DFT results

Q: What does DFT-HSE06 give for the Li-vacancy pair (Li_i–V_Si) in alpha-quartz silicon(IV) oxide (remark: the host may rearrange around v_Si–Li_i(0); the host may rearrange around v_Si–Li_i(-1))?
A: The trap level Et − Ev (0/−) is 2.61 eV and the trap depth Ec − Et (0/−) is 5.17 eV.